Computed values

Formula  Symmetry  System  Theory  Remark  Result
methylated a-SiO$_2$ (SiOCH model) with 2.8 Si-CH$_3$ and 1.4 OH per nm²  -  reaction O-[C3H9Si]* + AlEt3 → O-AlEt2* + [C3H9Si]Et (AlEt3 = triethylaluminium) at a full inhibitor layer of (dimethylamino)trimethylsilane (bound by SiMe3(NMe2) + H* → SiC3H9* + C2H7N; 0.7 per nm²), 1.45 nm² cell  HSE06-D3(BJ)//r2SCAN+rVV10  not checked against measurements; one patch of a glass that a learned potential made; the slab may have a lower form  transition-state energy (relative to the separated reactants) 0.80 eV; activation barrier (from the adsorbed state) 1.62 eV; reaction energy (from the separated reactants to the adsorbed products) -1.14 eV; reaction energy (from the separated reactants to the separated products) -0.67 eV
the gas-phase dissociative ionization e⁻ + Cu(acac)(NH3) → Cu(acac)⁺ + NH3 + 2 e⁻  -  acac: acetylacetonato  B2GP-PLYP-D3(BJ)//ωB97X-D3(BJ)  not checked against measurements; the double hybrid and the other functionals disagree  thermochemical threshold energy at 0 K 9.64 eV
bare Ru(0001) slab  -  (1,3-cyclohexadiene)(p-cymene)ruthenium adsorbed on a full inhibitor layer of butanethiol (bound by BuSH → C4H9S* + ½ H2; 5.7 per nm²), 1.57 nm² cell  r2SCAN+rVV10  not checked against measurements  molecular adsorption energy (negative if bound) -0.67 eV
amorphous indium gallium zinc oxide with an atomic ratio of In:Ga:Zn = 1:3:2  -  O atom (bonded to 2 Ga and 1 Zn at 1.86 to 1.98 Å) (the higher in coupling of 2 such), defect-free, quenched sample 4  r2SCAN with semicore states  such values missed their lab check; a learned potential made the glass  quadrupole coupling C_Q of ¹⁷O 6.32 MHz
amorphous indium gallium zinc oxide with an atomic ratio of In:Ga:Zn = 1:3:6  -  Ga atom (bonded to 5 O; 3.73 Å from the defect) at an O vacancy holding one H (charge -1; as H on metal; the missing O was bonded to 2 Ga and 2 Zn; nearest metals Ga at 1.3 Å, Zn at 1.8 Å, Zn at 2.0 Å, Zn at 3.1 Å and Ga at 3.6 Å)  LAK on r2SCAN geometries  such values missed their lab check; a learned potential made the glass; metals trap two of the electrons, and in HSE06 such forms are almost never as stable as charge +1; includes a lasting rearrangement of the glass  quadrupole coupling C_Q of ⁷¹Ga 8.3 MHz
gas-phase reaction La(OiPr)3 + NH3 → La(NH2)(OiPr)2 + iPrOH  -  -  transition-state theory on ωB97M-V//PBE0-D3(BJ)  not checked against measurements; the saddle lies below the separated products; the reactants first form a complex; the barrier from the reactants' complex may be much higher  log10 of the rate per molecule in s⁻¹ under 100 Pa of the co-reactant (200 °C) -0.7; log10 of the rate per molecule in s⁻¹ under 100 Pa of the co-reactant (300 °C) 1.1; log10 of the rate per molecule in s⁻¹ under 100 Pa of the co-reactant (400 °C) 2.3
clean (0001) face of Al$_2$O$_3$ in the alpha phase  -  C atom (bonded to 3 H and Si; one of 6 alike) of intact adsorbed SiMe3(NHSiMe3), coverage 0.73 per nm²  PBEsol ΔSCF on r2SCAN+rVV10 geometries  not checked against measurements  core-level C 1s binding-energy shift (relative to C bonded to 3 H and Si in gaseous SiMe3(NHSiMe3)) -0.41 eV
TiAlN2  I41/amd  Si migration by the vacancy mechanism, an ordered alloy, on N's site, paired with a vacancy of N  r²SCAN  -  Bader charge of Si (in the lowest state) -2.14 e; magnetic moment of Si (in the lowest state) 0.0 μB; relaxation volume (in the lowest state) 14.5 Å³; shortest Si-Al distance (in the lowest state) 2.19 Å; shortest Si-Ti distance (in the lowest state) 2.28 Å
Al$_2$O$_3$ on In$_3$GaZn$_2$O$_8$ (both amorphous)  -  In atom (bonded to 5 O at 2.05 to 2.18 Å; 2.5 Å from the defect's centre; 5.0 Å into the amorphous In3GaZn2O8 from the interface) at an O vacancy with added F (charge +1; 2.6 Å into the amorphous In3GaZn2O8 from the interface) in a stack  PBEsol ΔSCF on HSE06 geometries  atoms' shifts narrowly missed their lab check; one small model of the interface  core-level In 3d binding-energy shift (relative to the same atom without the defect) 0.39 eV; initial-state part of the In 3d shift (relative to the same atom without the defect) 0.36 eV; final-state (screening) part of the In 3d shift (relative to the same atom without the defect) 0.03 eV
Al1 Pt1  P2$_1$3  free-standing 0.69 nm thick (110) film, 12 atomic layers, both faces Al-terminated and cut 0.65 Å above the next Al/Pt layer, 300 K, current along [001]  PBEsol on rescaled r2SCAN geometries  not checked against measurements  ballistic conductance per width 5.21 G₀/nm; ballistic conductance per cross-sectional area 0.587 ×10¹⁵ S/m²; ratio to the bulk's ballistic conductance per area 2.81; ratio to the bulk's conductivity (at the same constant relaxation time) 2.03
beta-Si$_3$N$_4$  -  V$_{N}$–H$_{i}$ complex, charge -1, spin 1/2, on the N site with 3 Si at a mean 1.74 Å, about C1 symmetry, nucleus: Si with 4 N at 1.73 to 1.74 Å, 3.08 Å from the atom with the most spin  r2SCAN on HSE06 geometries  this charge is never the stable one  net spin on the atom (in its Voronoi cell) 0.016 electrons
F on O's site in amorphous In-Ga-Zn oxide (In:Ga:Zn = 2:1:1)  -  at an O site originally bonded to Zn at 1.91 Å, Zn at 1.95 Å, In at 2.18 Å, In at 2.28 Å, Fermi level at the conduction band minimum, against ½F2 and ½O2  HISS  a learned potential made the glass; not checked against measurements; one site in one model  formation energy (charge +1) -0.62 eV
NH$_3$ on Al-terminated RuAl(100)  -  -  optB88-vdW//rev-vdW-DF2  the same calculation in rev-vdW-DF2 missed its lab check on binding energies  harmonic free energy of adsorption at 10 Pa (200 °C) 0.20 eV; harmonic free energy of adsorption at 10 Pa (300 °C) 0.42 eV; harmonic free energy of adsorption at 10 Pa (400 °C) 0.63 eV
bare Co(0001)  -  bis(cyclopentadienyl)dihydridomolybdenum adsorbed, 0.84 nm² cell, gas at 10 Pa  transition-state theory on optB88-vdW//r2SCAN+rVV10  not checked against measurements; crowded by its periodic images; the adsorbed molecule has a nearly broken bond  log10 of the equilibrium fractional coverage by the intact molecule, ignoring reactions (250 °C) 0.0
RhF5  P21/c  -  RPBE//rev-vdW-DF2  not checked against measurements; open d shells are described poorly without a U  harmonic free energy of formation at 200 °C (from solid Rh and F2 gas at 1 bar) -0.954 eV/atom; harmonic free energy of formation at 300 °C (from solid Rh and F2 gas at 1 bar) -0.890 eV/atom; harmonic free energy of formation at 400 °C (from solid Rh and F2 gas at 1 bar) -0.827 eV/atom
B1 MgO  -  Mn$_{i}$  HSE06  a lower state may be missing; this method missed its lab check  lowest stable charge 0.00 e
gas-phase reaction Sn(dmamp)2 → Sn(dmamp) + dmamp  -  dmamp: 1-dimethylamino-2-methyl-2-propoxo  PBE0-D3(BJ)  not checked against measurements  bond dissociation enthalpy at 298 K 359.8 kJ/mol; reaction entropy at 298 K and 1 bar 229 J/(mol K)
c-In$_2$O$_3$  -  O$_{i}$, net spin 0 μB at charge +2 and 1 μB at charge +1, in a metastable form at charge +2  HISS  a lower electronic state was found; from an extrapolated curve; such values missed their lab check  relaxation energy (charge +1, from the geometry of charge +2) 4.56 eV
the gas-phase ion-pair formation e⁻ + PMe2(NCO) → PMe2⁺ + NCO⁻ + e⁻  -  -  CCSD(T)//ωB97X-D3(BJ)  not checked against measurements  thermochemical threshold energy at 0 K 8.25 eV
HfO2  Pca21  F on O's site, charge 0, spin 1/2, on the O site with 3 Hf at a mean 2.10 Å, about C1 symmetry, nucleus: Hf with 7 O at 2.06 to 2.22 Å, 3.38 Å from the atom with the most spin  r2SCAN on HSE06 geometries  this charge is never the stable one; the electron may be partly the host's own  net spin on the atom (in its Voronoi cell) 0.023 electrons
S_W in free-standing monolayer Janus 2H-WSSe  -  -  r2SCAN+rVV10 + spin-orbit coupling  such values missed their lab check  transition level above valence band (+1/0) -0.15 eV; transition level below conduction band (+1/0) 1.73 eV; transition level relative to the vacuum level (+1/0) -5.58 eV; transition level above valence band (0/-1) 1.11 eV; transition level below conduction band (0/-1) 0.47 eV; transition level relative to the vacuum level (0/-1) -4.31 eV
amorphous In-Ga-Zn oxide (In:Ga:Zn = 1:4:1)  -  O atom (neighbours Ga at 1.85 Å (which has 4 O), Ga at 1.91 Å (5 O), Ga at 2.05 Å (5 O); 2.34 Å from the defect) at an O vacancy (charge +2; the missing O was bonded to 1 In and 2 Ga; nearest metals Ga at 2.1 Å, Ga at 2.3 Å, Ga at 2.5 Å, In at 2.9 Å and Ga at 2.9 Å)  LAK on r2SCAN geometries  such values missed their lab check; a learned potential made the glass  quadrupole coupling C_Q of ¹⁷O 5.40 MHz; field-gradient asymmetry η 0.22
aqueous cleavage of the P-O bond of [PH(O)2-OCH2CH3]⁻ by acid hydrolysis with H3O⁺  -  3 further explicit waters, etchant at 1 mol/L, direct path with no adduct  LC-ωPBE-D3(BJ)/SMD//B3LYP-D4  this method missed its lab check; the change with temperature is unreliable  log10 of the Eyring rate per bond in s⁻¹ (80 °C, 1 mol/L of etchant) -5.5; log10 of the Eyring rate per bond in s⁻¹ (160 °C, 1 mol/L of etchant) -3.8
amorphous InGaZnO4 with 6.9 OH per nm²  -  O atom (in CH4GaO; bonded to H and Ga, and to Ga of the surface) of the adsorbed product of the step O-GaMe2* + H2O → O-GaMe(OH)* + CH4 (earlier: GaMe3 binds at O-H and loses Me as CH4), coverage 0.86 per nm²  PBEsol ΔSCF on r2SCAN+rVV10 geometries  not checked against measurements; one small patch, and a learned potential made the glass; the surface is metastable, as it has a lower form; the product may have lower forms  core-level O 1s binding-energy shift (relative to O bonded to 2 H in gaseous H2O) -2.31 eV
surface decomposition of CH$_2$CHC* to CHCHC* + H* on the Si termination of tetragonal-phase MoSi$_2$(112)  -  -  rev-vdW-DF2  this method missed its lab check  activation barrier from the adsorbed reactant 1.52 eV
CH$_3$CH(CH$_3$)NCHCH(a) → CH$_3$C(CH$_3$)NCHCH(a) + H(a) on the Si-terminated (111) face of NiSi$_2$  -  -  rev-vdW-DF2  this method missed its lab check  activation barrier from the adsorbed reactant 1.40 eV
reaction MoOCl4(g) + 4/3 CH3OH(g) → Mo(s) + 1/3 CO2(g) + CO(g) + 4 HCl(g) + 2/3 H2O(g)  -  -  ωB97M(2) with measured sublimation enthalpies  the same calculation in ωB97M-V missed its lab check  reaction enthalpy at 298 K 0.75 eV
the aqueous cleavage of the Ga-O bond of [Ga(OH)3-OSi(OH)3]⁻ (a cluster model of a silicate of Ga) by HF  -  3 further explicit waters, etchant at 1 mol/L, a path on which the metal first binds the new group  r2SCAN-D4/SMD//B3LYP-D4  this method missed its lab check; the change with temperature is unreliable; the metal has fewer neighbors than in many solids, so may react far more easily than its film; the metal may hold too few waters; ωB97M-V's barriers on metals are below measured ones; forms with a further bridge, which can be much lower, were left out  log10 of the Eyring rate per bond in s⁻¹ (80 °C, 1 mol/L of etchant) 6.2
rutile TiO2 with 2 Al for Ti and 1 O vacancy in 16 formula units  -  lowest arrangement found, (101) film strained 50% of the way to the lattice of MoO2, space group P1, the ideal rutile cell's axes  PBEsol on r2SCAN+rVV10 geometries  not checked against measurements; the rutile cell can't hold a distortion that may lower it; for one orientation of the dopants  mean Born effective charge of O along a -2.58 e; mean Born effective charge of O along b -2.67 e; mean Born effective charge of O along c -3.38 e
Ta  Im$\bar{3}$m  Cl$_{i}$, under 1 bar of Cl2, if no compound forms  r²SCAN  not checked against measurements  log10 of the solubility in Cl atoms per host atom (100 °C) -24.7; log10 of the solubility in Cl atoms per host atom (400 °C) -15.7; log10 of the solubility in Cl atoms per host atom (800 °C) -11.5
gaseous SiF2(OAc)  -  name: (acetato)difluorosilicon  ωB97M-V//ωB97X-D3(BJ)  not checked against measurements  adiabatic electron affinity 2.63 eV
SnO2 (P42/mnm) with Cl on 3.12% of the O sites (1.7×10²¹ cm⁻³)  -  periodic array of neutral dopants, at the undoped r2SCAN lattice, site symmetry mm2, no spin-orbit coupling  TASK on r2SCAN geometries  not checked against measurements; another form is close in energy, and other methods may prefer it  Fermi level above the conduction band edge (undoped host with as many electrons in rigid bands) 1.494 eV; density of states at the Fermi level (undoped host with as many electrons in rigid bands) 2.3e+21 per eV per cm³